DFT results

the Bethe-Salpeter equation (on r2SCAN's bands) run on trigonal Be(OH)2 [P-3m1], gap: G0W0 finished: lowest singlet exciton binding energy from the Bethe–Salpeter equation = 0.891 eV, E(first bright exciton) − E(S1) = 0.000 meV, total oscillator strength f_tot of the first bright exciton = 4.36 per nm³, f_osc (first bright exciton, optimal polarization) = 6.5 per nm³, energy of the lowest singlet exciton relative to the lowest triplet = 191.6 meV
HSE06 hybrid DFT run on orthorhombic CsAc2CuSeS3 [Cmcm] finished: theoretical direct gap Eg^dir = 2.17 eV
DFT (PBEsol) run on tetragonal ScAlGe [I4/mmm] finished: phonon-limited electrical resistivity at room temperature in the lowest-resistivity direction = 24.05 μΩ·cm, ratio of the resistivity along the least conductive direction to that along the most conductive = 1.08, Ziman resistivity ρe-ph at T = 77 K = 2.97 μΩ·cm, phonon-limited TCR at room temperature = 0.38 % per K, Drude relaxation time at room temperature = 11.6 fs, ħω_p (PBEsol) = 4.08 eV
HSE06 hybrid DFT run on Li8SnO6 [R-3] finished: theoretical direct gap Eg^dir = 6.03 eV, density ρ = 3.46 g/cm^3, energy relative to competing phases = -18 meV atom⁻¹
r2SCAN+rVV10 run on tetragonal SrGa3 [I4_1/amd] finished: maximum directional plasma frequency ωp,max = 4.40 eV, ħω_p,max − ħω_p,min = 3.05 eV
PBEsol, from the optical spectrum run on cubic PtGaGe [F-43m], wavelength: 300, thickness: 10 finished: plasma frequency of the conduction electrons = 6.75 eV
r2SCAN meta-GGA run on monoclinic WSb2O6 [Pc] finished: density ρ = 6.77 g/cm^3, energy relative to competing phases = -22 meV atom⁻¹, cohesive energy per atom = 5.18 eV atom⁻¹; vs lab value: WSb2O6 (tungstibite, P21212): density 6.9 g/cm³ (single crystal)
r2SCAN+rVV10 run on tetragonal Cs4AuCl3 [P4/mmm] finished: formation energy per atom = -1.83 eV atom⁻¹